PdTl2 (Fm-3m), (331) surface / r2SCAN+rVV10 / work function 3.98 eV
CuAu-ordered copper aluminium disulphide / HSE06+D3 / net moment 0.00 μB per atom
LaTh2(0001) surface (P6/mmm, no. 191) / PBE / work function 2.99 eV
rhombohedral EuMo6S8 / r2SCAN / density 5.78 g/cm³ / energy above competing phases -45 meV/atom / cohesive energy 5.03 eV/atom / states at Fermi level 0.73 per eV per atom
TiN: the TiN(001) surface with 1 O, 1 Si, 2 Ti and 2 H added, and 1 N removed, structure 045fa3 / our DFT code (PBEsol) / energy from the start 1.89 eV
PaC (Pmmm) / r2SCAN+rVV10 / volume 18.0 Å³ per atom
Th2Sn (I4/mcm, no. 140) / PBE / volume 31.2 Å³ per atom
tellurium chloropentafluoride (TeClF5) (P1, no. 1) / r2SCAN+rVV10, averaged at 300 K / mean hole mass 11.58 mₑ
Ge: germanium with 1 B, 1 Sn and 2 H added, and 3 Ge removed, in charge state −1, structure 2cacdc / our DFT code (PBEsol) / energy from the start -1.33 eV
YHCl (R-3m) / vdW-DF-cx / exfoliation energy 15.2 meV/Å²
sinhalite (MgAlBO4), start: r²SCAN / G0W0 from r2SCAN / least direct gap by G0W0 from r2SCAN 10.04 eV / excess of the least direct gap over the band gap by G0W0 from r2SCAN 0.10 eV
LiNbTe2 (P63/mmc), (0001) surface, another cut / r2SCAN+rVV10 (remark: may be polar) / surface energy 0.95 J/m²
SiFI3 model / our DFT code (PBE-D3) / lattice energy 69.3 kJ/mol / molar volume 110 cm³/mol
copper(I) perrhenate (CuReO4) (I-4, no. 82) / DD-r2SCANH with spin-orbit coupling / calculated band gap 2.89 eV
MgCd3S3Te grown cation-first on InAs that is strained by −1.5% / PBEsol / size of the barrier's strain 0.682 %
calcite-type aluminium orthoborate (R-3c, no. 167) / r2SCAN / electronic permittivity by r2SCAN 3.04
Be2Si (Fm-3m) / r2SCAN / energy of formation 0.25 eV per atom
Tl11Sm11In2Se24 (P-3m1, no. 164) / r2SCAN+rVV10 / energy of formation -1.50 eV per atom
CaLaNi4(3 1 1) surface (F-43m, no. 216), nonmagnetic calculation / r2SCAN / surface energy 1.22 J/m²
K(PF6)Kr2 (Fm-3m, no. 225) / HSE06 / calculated band gap 8.92 eV
Hg in Al4Ga28In4N36 / VASP (PBE+U) / barrier to hole capture 0.321 eV / radiative electron capture coefficient 0.245 10⁻¹³ cm³/s
Be-doped GaSb (10^20.54 cm⁻³) grown at 700 °C with an anion share of 1 / HSE (33% exact exchange) defect energies in mass action / log10 of the holes per cm³ 20.39 / supersaturation 0.197 eV
PbNiMnO6 (P312, no. 149) / r2SCAN+U / calculated band gap 0.78 eV
BaPtGa (P213), (210) surface / r2SCAN+rVV10 / work function 3.04 eV
dilute Cd in Cu (600 °C, −0.8 GPa) / our DFT code (LDA) (remark: positive pressure is hydrostatic tension) / exchange barrier 0.495 eV / log10 of the solute's D in cm²/s -13.60
Si: the Si(001) surface with 2 Br and 2 Si added, structure 8ee491 / our DFT code (PBEsol) / energy from the start -1.91 eV
Sc4Pd3 (I4/mmm, no. 139) / r2SCAN / volume 18.9 Å³ per atom
LiAlTe2 (I-42d) / HSE06 / calculated least direct gap 3.13 eV
Co2VSi (Fm-3m, no. 225) / a learned potential / cost of the cheapest exchange of two atoms by a learned potential 0.48 eV / height of the lowest other order in a small cell by a learned potential 165 meV per atom
beta-nickel monoaluminide(1 1 0) surface / r2SCAN / barrier to splitting gaseous H2 in r2SCAN 0.22 eV / transition-state energy for splitting H2 in r2SCAN 0.21 eV / energy of H2's fragments side by side in r2SCAN -0.63 eV
Pd5CdP (P4/mmm, no. 123) / r2SCAN / energy of formation -0.49 eV per atom
Co2PtCu (P-3m1) / r2SCAN / calculated band gap 0.00 eV